Computed values

1. triclinic Sc2Se5O13 [P-1]: r2SCAN+SOC valence spin splitting 0.00 meV, valence spin splitting coefficient α 0.00 eV Å, conduction spin splitting 0.00 meV, conduction spin splitting coefficient α 0.00 eV Å
2. Remeika phase Sn13Co4Tb3: r²SCAN mean Bader basin volume (Tb) 18.1 Å³, mean Bader basin volume (Co) 15.2 Å³, mean Bader basin volume (Sn) 24.0 Å³
3. hexagonal CuCaP [P63/mmc]: r²SCAN reflectance (450 nm) 49 %, reflectance (550 nm) 48 %, reflectance (633 nm) 47 %, reflectance (650 nm) 45 %
4. orthorhombic Ru4ZrSi2 [Pnma]: r²SCAN states at the Fermi level per eV per atom of its element (Zr 4d) 0.14, states at the Fermi level per eV per atom of its element (Ru 4d) 0.32, states at the Fermi level per eV per atom of its element (Si 3p) 0.028
5. tetragonal Bi2TaTi4 [I4/mcm]: r²SCAN electrons per atom (filled shells, Ti 3d) 2.9, band centre from the Fermi level (filled shells, Ti 3d) -1.30 eV, electrons per atom (filled shells, Ta 5d) 4.2, band centre from the Fermi level (filled shells, Ta 5d) -1.85 eV, electrons per atom (filled shells, Bi 6s) 1.7, band centre from the Fermi level (filled shells, Bi 6s) -11.05 eV
6. monoclinic CrLiCs2O4 [Cc]: r2SCAN+U shifted to the HSE06 gap refractive index at long wavelengths 1.79, electronic permittivity 3.21, refractive index at 589 nm 1.86, birefringence at long wavelengths 0.046, birefringence at 589 nm 0.090, onset of direct absorption at 1 per μm 2.50 eV
7. orthorhombic RhMn2S4 [Imma]: r²SCAN magnetic moment 0.0 μB per atom
8. orthorhombic TiBa7N6 [Pbcn]: r²SCAN mean Bader basin volume (Ba) 26.5 Å³, mean Bader basin volume (Ti) 8.8 Å³, mean Bader basin volume (N) 19.8 Å³
9. trigonal Sn2Cs3GeBr9 [P-3m1]: r2SCAN+rVV10 energy above hull 15 meV/atom, cohesive energy 3.09 eV/atom, density 4.33 g/cm³, formation energy with spin-orbit coupling -1.306 eV/atom
10. monoclinic Sn2In7Ca2 [C2/m]: r²SCAN states at the Fermi level per eV per atom of its element (Ca 3d) 0.34, states at the Fermi level per eV per atom of its element (In 5s) 0.11, states at the Fermi level per eV per atom of its element (In 5p) 0.29, states at the Fermi level per eV per atom of its element (Sn 5s) 0.048, states at the Fermi level per eV per atom of its element (Sn 5p) 0.46
11. Y3Rh2Sn [P4/mmm]: r²SCAN colour CIELAB (L*) 76, colour CIELAB (a*) -3, colour CIELAB (b*) 3, colour CIELAB (C*) 4
12. monoclinic Sn4Sr3Ba2 [P21/c]: r²SCAN nearest neighbours (Sn–Sn) 2.90 Å, nearest neighbours (Sr–Sn) 3.40 Å, nearest neighbours (Ba–Sn) 3.60 Å